1. monoclinic Ga2O3, Co substitutional on Ga, charge -1, spin 3/2, on the Ga site with 6 O at a mean 2.00 Å, about Cs symmetry, nucleus: O with 2 Ga at 1.81 Å and 1 Co at 2.00 Å, 2.0 Å from the atom with the most spin: hybrid DFT (HSE06) p-orbital spin population in the atom's PAW sphere 0.030 electrons